Calculated properties

near-interface regular Hf–O bond, a-HfO2 on a-SiO2, 0.9 Å into the amorphous HfO2 from interface 2, total charge 0, reaction: Hf-O + H2 → Hf-H + H-O by r²SCAN + harmonic transition-state theory (remark: one path at one site in one model; the bonds that change differ from those named; only H's modes are counted, with one too many at the saddle; no tunnelling; not checked against measurements) → k_H/k_D for the forward reaction at 125 °C 1.0, k_H/k_D for the forward reaction at 400 °C 1.2, hydrogen/deuterium rate ratio of the back reaction at 125 °C 2.2, hydrogen/deuterium rate ratio of the back reaction at 400 °C 1.5
bilayer of a-HfO2 on top of a-InGaZnO4, Hf atom (bonded to 6 O at 2.03 to 2.19 Å; 3.4 Å from the defect's centre; 0.1 Å into the amorphous InGaZnO4 from the interface) at an O vacancy with added H (charge +3; 2.7 Å into the amorphous HfO2 from the interface) in a stack by HSE06 ΔSCF (remark: atoms' shifts narrowly missed their lab check; one small model of the interface; includes a wider rearrangement of the stack; atoms move off their sites; the passivant doesn't stay bonded at the defect; the frozen core made Hf's shifts 21% too large in test molecules; the band offset between the layers probably has the wrong sign) → Hf 4f XPS peak shift toward higher binding energy from the average position inside the amorphous HfO2 before the defect is introduced 0.44 eV
dimerized Si(100)-(2×1) with one terminal Si-Cl bond per dimer atom, etch step Cl2(g) → Cl (on the site's neighbour Si and the site's own Sn) + Cl (on the site's own Sn), with the surface's Si-Sn (the named bond) parted (the first reaction of Cl2 near the Sn-Si back bond of (*Si)2SnCl2; once the site has reacted with 1 Cl2; Sn in place of the reacting Si atom), A_cell = 1.18 nm² by HSE06-D3(BJ)//r²SCAN+rVV10 (remark: r2SCAN+rVV10 missed its lab check on barriers; a higher saddle may lie on the way; another bond may react more easily; includes the strain of a crowded layer) → E_act (adsorbed reactants → TS) 1.05 eV, saddle-point energy relative to the separated-reactant asymptote 0.81 eV, backward barrier 2.85 eV, overall energy barrier (largest rise from any state to a later one) 1.05 eV
an As vacancy with added N near the interface of Al2O3 on Ga-terminated GaAs(001), 1.7 Å into the GaAs from interface 1, the upper cation-terminated (001) face of GaAs against Al2O3 by HISS (remark: one site in one model; the defect moves or rebonds away from this site; not checked against measurements) → binding energy relative to an isolated N atom with the Fermi level at the conduction band minimum of GaAs (positive = bound) 4.54 eV
third transition state in the aqueous cleavage of the Si-Si bond of Si(OH)3-SiF3 (a cluster model of silicon) by water, 3 further explicit waters, in pure water, associative path; at this point: H transfer by B3LYP-D4/C-PCM → Si-Si bond distance (bond to the leaving group) 4.211 angstrom, imaginary frequency (absolute value) 865 cm-1
O-site N in amorphous Ga-Zn mixed oxide ([Ga]:[Zn] = 1:1), average of 3 substituted O sites with 1 Ga and 3 Zn neighbors by HSE06 (remark: a learned potential made the glass; not checked against measurements, and a related check on crystals missed; a single hole may be bound too weakly) → donor ionization energy (0/+1) 1.18 eV, (-1/0) defect level below the bottom of the conduction band 1.30 eV, (0/+1) defect level above the top of the valence band 1.59 eV, acceptor ionization energy (-1/0) 1.47 eV
dissociation of [Fe(C3H4N2)2(H2O)4]³⁺ into [Fe(C3H4N2)2(OH)(H2O)3]²⁺ and H⁺ in water, ligand, in any protonation state: pyrazole by r²SCAN-D4/SMD//B3LYP-D4 with 12 explicit outer waters (remark: the same calculation in ωB97M-V/SMD missed its lab check; the method's mean absolute error on like measurements is 2.6 log units) → acid dissociation exponent at 25 °C -0.1
interstitial O atom in the vicinity of the a-HfO2/a-In2O3 interface, located 1.4 Å from interface 1 within a-In2O3, at q = +2 bonded to 2 In + 1 O, at q = -2 bonded to 4 In, E_F at the amorphous In2O3 VBM, vs molecular O2 by HSE06 (remark: one site in one model; its depth differs with its charge; not checked against measurements) → formation energy of the defect with charge q = +1 -0.15 eV
HZO (space group Pc), Hf vacancy (V_Hf), μ_tot(q = -2) = 0 μB, μ_tot(q = -3) = 1 μB, q = -3 in a metastable atomic configuration by r²SCAN (remark: one charge is never the lowest (negative U); one vibration describes it poorly; from an extrapolated curve; such values missed their lab check) → Huang–Rhys S of the final charge state -2 after a vertical transition at the geometry of charge state -3 22, Huang–Rhys S of the final charge state -3 after a vertical transition at the geometry of charge state -2 83
nickel disilicide (space group Fm-3m), Mn-for-Ni substitution (Mn_Ni) by PBEsol on r²SCAN geometries (remark: not checked against measurements) → solution energy of Mn relative to bulk Mn and bulk Ni -0.47 eV
a-Ga-Zn-O (cation ratio Ga:Zn = 1:5), O atom (neighbours Ga at 1.80 Å (which has 4 O), Ga at 1.82 Å (4 O), Zn at 1.96 Å (4 O)), no defects, quench #1, broadening = 1 eV, energy calibrated to expt. ZnO peak by r²SCAN with half a core hole (remark: such values missed their lab check; a learned potential made the glass) → oxygen K-edge XAS onset (0.25 Mb cross-section threshold) 532.94 eV, E_centroid (O K-edge XAS, 528–548 eV) 539.26 eV, energy position of peak 1 of 2 in the O K-edge X-ray absorption near-edge structure 535.8 eV, O K-edge photoabsorption peak location (no. 2 of 2) 537.7 eV
reaction Ru(cymene)(chd)* → Ru(cyclo[CH2CHCHCHCHCH])(cymene)* + H* on Ru(10-15) precovered with 5.9 NH per nm², 1.69 nm² cell, chd: 1,3-cyclohexadiene, cymene: p-cymene by harmonic transition-state theory on rev-vdW-DF2 (remark: this method missed its lab check on clean surfaces' barriers; the layer rearranges into a higher form than its reference, and a lower one may exist; the search may have missed a lower arrangement of the layer; may be too fast, as any rise to the separated fragments isn't counted) → log10 of the reactive uptake coefficient at 300 °C, excluding site blocking by the layer 0.0
reaction Al(acac)(CH3)2* → Al(CH3)2* + acac* on Al/Cu-terminated θ-CuAl2(101), acac: acetylacetonate by rev-vdW-DF2 (remark: the barrier may be far too high, as the path may not begin at the reactant's lowest pose; DFT didn't follow the whole path) → Al-O bond length in the transition state (breaking bond) 1.81 angstrom, TS imaginary mode frequency with a frozen slab (absolute value) 66 cm-1, net atomic Bader charges summed over the adsorbate in the transition state -1.35 e, ZPE correction to the forward barrier -0.03 eV
gas-phase reaction Hf(CH3O)(MeCp)2(CH3) + SiH3OSiOSiH3 → Hf(Si(CH3)(OSiH3)2)(CH3O)(MeCp)2, second reactant: a molecular model of a twofold Si, which is a silylene; surface modeled: silica by PW6B95-D3(BJ)//ωB97X-D3(BJ) (remark: not checked against measurements) → ΔH‡ (298 K, singlet path, vs. separated reactants) -21.3 kJ/mol
Pb adatom on W(100) by r²SCAN+rVV10 (remark: this method missed its lab check on metal adatoms; the program warned about an electronic state; the slab's magnetism may be an artefact) → adatom binding energy relative to the free atom (negative = bound) -4.825 eV
isolated Ag_ad on Cu(111) (biaxial tension, ε = 1.5%) by transition-state theory on RPBE with r²SCAN+rVV10's prefactor (remark: not checked against measurements; only a scale, as the barrier is under 3 kT) → hopping rate per path in the easiest direction at 25 °C 2.6e+11 s⁻¹, hopping rate per path in the easiest direction at 100 °C 3.5e+11 s⁻¹, hopping rate per path in the easiest direction at 250 °C 5.1e+11 s⁻¹, hopping rate per path in the easiest direction at 400 °C 6.3e+11 s⁻¹